Calculated properties

Compound	System	Functional	Remark	Binding energy (positive if bound) relative to interstitial H 4.1 Å into the amorphous SiO2 (Fermi level at the CBM of 4H-SiC) [eV]
O vacancy with added H near the interface of SiO2 on the polar faces of 4H-SiC	depth 0.9 Å in a-SiO2 from interface 1, on Si-face 4H-SiC (0001)	hybrid DFT (HSE06)	one site in one model; the passivant doesn't stay bonded at the defect; not checked against measurements	1.51